When ruthenium monoaluminide (space group Pm$\bar{3}$m) (in uniaxial strain normal to (100), lateral lattice held) is calculated with DFT (PBEsol), the true tensile stress (at 1.2% tensile strain) is 3.86 GPa, the true tensile stress (at 3% tensile strain) is 9.09 GPa, the true tensile stress (at 6% tensile strain) is 16.5 GPa, the true tensile stress (at 9% tensile strain) is 22.5 GPa, the true tensile stress (at 12% tensile strain) is 27.3 GPa and the true tensile stress (at 15% tensile strain) is 31.2 GPa.
When calcium difluoride (space group Fm$\bar{3}$m) (fluorite-type structure, in tension along [111], other stresses relaxed) is calculated with RPBE (remark: past the first instability in r2SCAN), the true tensile stress (at 11.5% tensile strain) is 3.17 GPa, the true tensile stress (at 12.5% tensile strain) is 3.16 GPa, the true tensile stress (at 13.8% tensile strain) is 3.10 GPa and the true tensile stress (at 15% tensile strain) is 3.03 GPa.
We ran RPBE on an ordered alloy with cadmium at a site fraction x = 1/8 on the aluminum sublattice of aluminium nitride (space group P6$_{3}$mc) (wurtzite structure, neutral Al7CdN8 cell of symmetry P3m1, in tension along [0001], other stresses relaxed) and found that its true tensile stress (at 12.2% tensile strain) is 27.6 GPa, its true tensile stress (at 12.5% tensile strain) is 27.7 GPa and its true tensile stress (at 12.8% tensile strain) is 27.2 GPa.
We ran r2SCAN meta-GGA on Ta (space group Im-3m) (in uniaxial strain normal to (100), lateral lattice held) (remark: past the first instability in r2SCAN) and found that its true tensile stress (at 39% tensile strain) is 34.4 GPa, its true tensile stress (at 42% tensile strain) is 34.9 GPa, its true tensile stress (at 45% tensile strain) is 35.4 GPa, its true tensile stress (at 48% tensile strain) is 35.7 GPa, its true tensile stress (at 51% tensile strain) is 35.8 GPa and its true tensile stress (at 54% tensile strain) is 35.7 GPa.
When carborundum (space group F$\bar{4}$3m) (in tension along [100], other stresses relaxed) is calculated with r2SCAN meta-GGA, the true tensile stress (at 30% tensile strain) is 95.3 GPa, the true tensile stress (at 32.5% tensile strain) is 97.8 GPa, the true tensile stress (at 35% tensile strain) is 98.4 GPa, the true tensile stress (at 37.5% tensile strain) is 96.9 GPa and the true tensile stress (at 40% tensile strain) is 94.5 GPa.
We ran r2SCAN meta-GGA on Si3N4 (space group P63/m) (β-Si3N4-type structure, in uniaxial strain normal to (10-10), lateral lattice held) and found that its true tensile stress (at 1.2% tensile strain) is 5.24 GPa, its true tensile stress (at 3% tensile strain) is 12.9 GPa, its true tensile stress (at 6% tensile strain) is 24.8 GPa, its true tensile stress (at 9% tensile strain) is 35.6 GPa, its true tensile stress (at 12% tensile strain) is 44.9 GPa and its true tensile stress (at 15% tensile strain) is 52.4 GPa.
We ran r2SCAN meta-GGA on gallium sesquioxide (space group C2/m) (β-gallia-type structure, axes b < c < a, β = 104°, in uniaxial strain normal to (100), lateral lattice held) (remark: past the first instability in r2SCAN) and found that its true tensile stress (at 9% tensile strain) is 14.5 GPa, its true tensile stress (at 9.8% tensile strain) is 14.5 GPa, its true tensile stress (at 10.5% tensile strain) is 13.6 GPa and its true tensile stress (at 12% tensile strain) is 10.8 GPa.
We ran r2SCAN meta-GGA on gallium monoarsenide (space group F$\bar{4}$3m) (under a constant hydrostatic pressure of 4 GPa, in tension along [111], other stresses relaxed, stress and strain counted from the hydrostatic state) and found that its true tensile stress (at 15% tensile strain) is 17.2 GPa, its true tensile stress (at 17.5% tensile strain) is 17.8 GPa, its true tensile stress (at 20% tensile strain) is 17.5 GPa and its true tensile stress (at 22.5% tensile strain) is 16.2 GPa.
When NiAl (space group Pm-3m) (under a constant hydrostatic pressure of 4 GPa, in tension along [111], other stresses relaxed, stress and strain counted from the hydrostatic state) is calculated with r2SCAN meta-GGA (remark: past the first instability in r2SCAN), the true tensile stress (at 15% tensile strain) is 26.3 GPa, the true tensile stress (at 17.5% tensile strain) is 27.3 GPa, the true tensile stress (at 20% tensile strain) is 28.0 GPa, the true tensile stress (at 22.5% tensile strain) is 28.4 GPa, the true tensile stress (at 25% tensile strain) is 28.5 GPa and the true tensile stress (at 27.5% tensile strain) is 28.4 GPa.
We ran DFT (PBEsol) on Co (space group P63/mmc) (under a constant hydrostatic pressure of 4 GPa, in tension along [2-1-10], other stresses relaxed, stress and strain counted from the hydrostatic state) and found that its true tensile stress (at 10% tensile strain) is 13.7 GPa.
We ran RPBE on gold dialuminide (space group Fm$\bar{3}$m) (fluorite-type structure, in tension along [111], other stresses relaxed) and found that its true tensile stress (at 1% tensile strain) is 1.14 GPa, its true tensile stress (at 2.5% tensile strain) is 2.78 GPa, its true tensile stress (at 5% tensile strain) is 5.39 GPa, its true tensile stress (at 7.5% tensile strain) is 7.82 GPa, its true tensile stress (at 10% tensile strain) is 9.88 GPa and its true tensile stress (at 12.5% tensile strain) is 11.5 GPa.
When MoS2 (space group P63/mmc) (2H polytype, in tension along [2-1-10], other stresses relaxed) is calculated with r2SCAN+rVV10 (remark: the structure may change to another form before the highest stress), the true tensile stress (at 20% tensile strain) is 18.3 GPa, the true tensile stress (at 22.5% tensile strain) is 18.1 GPa and the true tensile stress (at 25% tensile strain) is 17.5 GPa.
We ran DFT (PBEsol) on elemental rhodium (space group Fm$\bar{3}$m) (under a constant hydrostatic pressure of 8 GPa, in tension along [100], other stresses relaxed, stress and strain counted from the hydrostatic state) (remark: past the first instability in r2SCAN) and found that its true tensile stress (at 27.5% tensile strain) is 45.7 GPa, its true tensile stress (at 30% tensile strain) is 46.4 GPa, its true tensile stress (at 32.5% tensile strain) is 46.7 GPa, its true tensile stress (at 35% tensile strain) is 46.6 GPa, its true tensile stress (at 37.5% tensile strain) is 46.2 GPa and its true tensile stress (at 40% tensile strain) is 45.5 GPa.
When an ordered alloy with scandium at a site fraction x = 1/2 on the gallium sublattice of gallium mononitride (space group P6$_{3}$mc) (wurtzite structure, neutral GaScN2 cell of symmetry P3m1, Sc fills whole (0001) planes, in tension along [0001], other stresses relaxed) is calculated with RPBE, the true tensile stress (at 1% tensile strain) is 1.41 GPa, the true tensile stress (at 2.5% tensile strain) is 3.74 GPa, the true tensile stress (at 5% tensile strain) is 7.88 GPa, the true tensile stress (at 7.5% tensile strain) is 12.2 GPa, the true tensile stress (at 10% tensile strain) is 16.1 GPa and the true tensile stress (at 12.5% tensile strain) is 19.3 GPa.
We ran DFT (PBEsol) on cadmium(II) telluride (space group F$\bar{4}$3m) (in tension along [111], other stresses relaxed) and found that its true tensile stress (at 15% tensile strain) is 6.88 GPa, its true tensile stress (at 16.5% tensile strain) is 7.03 GPa, its true tensile stress (at 17% tensile strain) is 7.01 GPa, its true tensile stress (at 17.5% tensile strain) is 6.95 GPa, its true tensile stress (at 18.1% tensile strain) is 6.86 GPa and its true tensile stress (at 18.8% tensile strain) is 6.66 GPa.
We ran r2SCAN meta-GGA on barium metatitanate (space group P4mm) (tetragonal perovskite structure, in tension along [001], other stresses relaxed) (remark: in r2SCAN the structure is unstable, or nearly so, even before it's strained) and found that its true tensile stress (at 1% tensile strain) is 0.75 GPa, its true tensile stress (at 2.5% tensile strain) is 1.64 GPa, its true tensile stress (at 5% tensile strain) is 2.68 GPa, its true tensile stress (at 7.5% tensile strain) is 3.26 GPa, its true tensile stress (at 8.1% tensile strain) is 3.40 GPa and its true tensile stress (at 8.8% tensile strain) is 3.47 GPa.
When cobalt disilicide (space group Fm$\bar{3}$m) (fluorite-type structure, in tension along [221], other stresses relaxed) is calculated with RPBE (remark: the structure may change to another form before the highest stress), the true tensile stress (at 17.5% tensile strain) is 22.5 GPa, the true tensile stress (at 20% tensile strain) is 25.0 GPa, the true tensile stress (at 22.5% tensile strain) is 26.7 GPa, the true tensile stress (at 25% tensile strain) is 27.5 GPa, the true tensile stress (at 27.5% tensile strain) is 27.5 GPa and the true tensile stress (at 28.7% tensile strain) is 27.3 GPa.
When moly disilicide (space group I4/mmm) (C11b structure, in uniaxial strain normal to (110), lateral lattice held) is calculated with DFT (PBEsol) (remark: past the first instability in r2SCAN), the true tensile stress (at 12% tensile strain) is 34.7 GPa, the true tensile stress (at 15% tensile strain) is 38.2 GPa, the true tensile stress (at 18% tensile strain) is 40.3 GPa, the true tensile stress (at 21% tensile strain) is 41.2 GPa, the true tensile stress (at 24% tensile strain) is 41.2 GPa and the true tensile stress (at 27% tensile strain) is 40.4 GPa.
We ran r2SCAN meta-GGA on TaN (space group P-6m2) (WC-type structure, in tension along [0001], other stresses relaxed) (remark: past the first instability in r2SCAN) and found that its true tensile stress (at 32.5% tensile strain) is 121.0 GPa, its true tensile stress (at 35% tensile strain) is 119.6 GPa and its true tensile stress (at 37.5% tensile strain) is 116.6 GPa.
We ran DFT (PBEsol) on lithium metatantalate (space group R3c) (LiNbO3-type structure, in uniaxial strain normal to (0001), lateral lattice held) and found that its true tensile stress (at 1.2% tensile strain) is 3.22 GPa, its true tensile stress (at 3% tensile strain) is 7.78 GPa, its true tensile stress (at 6% tensile strain) is 14.5 GPa and its true tensile stress (at 9% tensile strain) is 20.2 GPa.
We ran RPBE on an ordered alloy with O on 1 of 16 Si sites in Si (space group Fd-3m) (neutral Si15O cell of symmetry Imm2, in tension along [111], other stresses relaxed) (remark: the cell distorts with no load, and only one orientation of that was followed) and found that its true tensile stress (at 15% tensile strain) is 14.4 GPa, its true tensile stress (at 17.5% tensile strain) is 14.7 GPa, its true tensile stress (at 18.8% tensile strain) is 14.5 GPa and its true tensile stress (at 20% tensile strain) is 14.2 GPa.
When Cu (space group Fm-3m) (under a constant hydrostatic pressure of 8 GPa, in tension along [100], other stresses relaxed, stress and strain counted from the hydrostatic state) is calculated with RPBE (remark: past the first instability in r2SCAN), the true tensile stress (at 10% tensile strain) is 10.6 GPa, the true tensile stress (at 12.5% tensile strain) is 13.4 GPa, the true tensile stress (at 15% tensile strain) is 16.2 GPa, the true tensile stress (at 17.5% tensile strain) is 18.9 GPa, the true tensile stress (at 20% tensile strain) is 21.3 GPa and the true tensile stress (at 22.5% tensile strain) is 23.4 GPa.
When silicon(IV) oxide (space group P3$_{1}$21) (α-quartz structure, in uniaxial strain normal to (11-20), lateral lattice held) is calculated with RPBE, the true tensile stress (at 1.2% tensile strain) is 1.12 GPa, the true tensile stress (at 2.1% tensile strain) is 2.16 GPa, the true tensile stress (at 3% tensile strain) is 3.37 GPa, the true tensile stress (at 3.4% tensile strain) is 4.13 GPa, the true tensile stress (at 3.8% tensile strain) is 4.86 GPa and the true tensile stress (at 4.5% tensile strain) is 6.34 GPa.
When boron nitride (space group P6$_{3}$/mmc) (layered hexagonal structure, in tension along [0001], other stresses relaxed) is calculated with r2SCAN+rVV10, the true tensile stress (at 1% tensile strain) is 0.35 GPa, the true tensile stress (at 2.5% tensile strain) is 0.80 GPa, the true tensile stress (at 5% tensile strain) is 1.37 GPa, the true tensile stress (at 7.5% tensile strain) is 1.76 GPa, the true tensile stress (at 10% tensile strain) is 2.01 GPa and the true tensile stress (at 12.5% tensile strain) is 2.15 GPa.
We ran r2SCAN meta-GGA on ZnO (space group P63mc) (wurtzite structure, in tension along [0001], other stresses relaxed) and found that its true tensile stress (at 1% tensile strain) is 1.45 GPa, its true tensile stress (at 2.5% tensile strain) is 3.93 GPa, its true tensile stress (at 5% tensile strain) is 8.26 GPa, its true tensile stress (at 7.5% tensile strain) is 13.0 GPa, its true tensile stress (at 10% tensile strain) is 18.1 GPa and its true tensile stress (at 12.5% tensile strain) is 22.8 GPa.
When boron monoarsenide (space group F$\bar{4}$3m) (in tension along [111], other stresses relaxed) is calculated with r2SCAN meta-GGA, the true tensile stress (at 1% tensile strain) is 3.34 GPa, the true tensile stress (at 2.5% tensile strain) is 8.01 GPa, the true tensile stress (at 5% tensile strain) is 14.9 GPa, the true tensile stress (at 7.5% tensile strain) is 20.6 GPa, the true tensile stress (at 10% tensile strain) is 24.8 GPa and the true tensile stress (at 12.5% tensile strain) is 27.5 GPa.
We ran r2SCAN meta-GGA on carbon (space group Fd$\bar{3}$m) (in tension along [111], other stresses relaxed) and found that its true tensile stress (at 13.8% tensile strain) is 86.3 GPa and its true tensile stress (at 15% tensile strain) is 75.3 GPa.
When platinum dialuminide (space group Fm$\bar{3}$m) (fluorite-type structure, in tension along [111], other stresses relaxed) is calculated with DFT (PBEsol) (remark: past the first instability in r2SCAN), the true tensile stress (at 17.5% tensile strain) is 13.9 GPa, the true tensile stress (at 20% tensile strain) is 14.6 GPa, the true tensile stress (at 22.5% tensile strain) is 15.4 GPa, the true tensile stress (at 25% tensile strain) is 16.3 GPa, the true tensile stress (at 27.5% tensile strain) is 16.9 GPa and the true tensile stress (at 30% tensile strain) is 17.1 GPa.
We ran DFT (PBEsol) on nickel monosilicide (space group Pnma) (MnP-type structure, axes b < a < c, in tension along [011], other stresses relaxed) (remark: not well converged with the k-mesh, so an early peak may not be real) and found that its true tensile stress (at 1% tensile strain) is 2.37 GPa, its true tensile stress (at 2.5% tensile strain) is 5.49 GPa, its true tensile stress (at 5% tensile strain) is 9.05 GPa, its true tensile stress (at 6.2% tensile strain) is 9.70 GPa, its true tensile stress (at 7.5% tensile strain) is 9.90 GPa and its true tensile stress (at 8.2% tensile strain) is 9.91 GPa.
When an ordered alloy with gallium at a site fraction x = 1/4 on the indium sublattice of indium monophosphide (space group F$\bar{4}$3m) (neutral In3GaP4 cell of symmetry P-43m, in tension along [111], other stresses relaxed) is calculated with DFT (PBEsol), the true tensile stress (at 14.4% tensile strain) is 12.3 GPa, the true tensile stress (at 15% tensile strain) is 12.3 GPa, the true tensile stress (at 15.6% tensile strain) is 12.2 GPa, the true tensile stress (at 16.2% tensile strain) is 11.3 GPa and the true tensile stress (at 17.5% tensile strain) is 10.6 GPa.
When magnesium monoxide (space group Fm$\bar{3}$m) (in tension along [100], other stresses relaxed) is calculated with RPBE, the true tensile stress (at 1% tensile strain) is 1.90 GPa, the true tensile stress (at 2.5% tensile strain) is 4.32 GPa, the true tensile stress (at 5% tensile strain) is 7.40 GPa, the true tensile stress (at 7.5% tensile strain) is 9.53 GPa and the true tensile stress (at 10% tensile strain) is 10.9 GPa.
We ran DFT (PBEsol) on elemental ruthenium (space group Fm$\bar{3}$m) (in tension along [100], other stresses relaxed) and found that its true tensile stress (at 1% tensile strain) is 3.40 GPa, its true tensile stress (at 2.5% tensile strain) is 8.43 GPa and its true tensile stress (at 5% tensile strain) is 17.2 GPa.